Calculated properties

1. HfAl in Cmcm, randomly placed Hf vacancies, 6.2 per 100 lattice sites, or 12% of the Hf sites: PBEsol typical nearest-neighbour Hf–Hf separation 3.12 Å, typical shortest Hf–Al distance for each Hf atom 2.83 Å, typical nearest-neighbour Al–Al separation 2.60 Å
2. HfAl$_{3}$ in I4/mmm, Hf randomly substituted for Al, tetragonal D022, Al-site defect fraction 8%, equivalent to 6.2 in every 100 lattice sites: PBEsol typical nearest-neighbour Hf–Hf separation 2.96 Å, typical shortest Hf–Al distance for each Hf atom 2.79 Å, typical nearest-neighbour Al–Al separation 2.79 Å